Calculations on gaseous Au(NH3)⁺ (singlet, cation of: amminegold) with ωB97X-D3(BJ) yield a stockholder (Hirshfeld) charge on Au of 0.57 e and a Hirshfeld charge of the ammine ligand of 0.42 e.
With PBEsol on r²SCAN+rVV10 geometries, we obtain for a slab model of the orthorhombic Pca21 Hf0.5Zr0.5O2 (001) surface (free-standing, 6 cation layers) (polar axis c, Hf and Zr in alternate planes, 1×2 cell, with 2 × (OH⁻ added on the positive face and H⁺ added on the negative face), doped with 2 Gd for Hf and 1 O vacancy per 53 Å² cell, dopants in the outermost cation layer at the polarization's negative face) (remark: not checked against measurements; sensitive to the arrangement of H) a ΔE_vac(doped) − ΔE_vac(undoped) with ΔE_vac taken as positive minus negative polar face of -0.43 eV.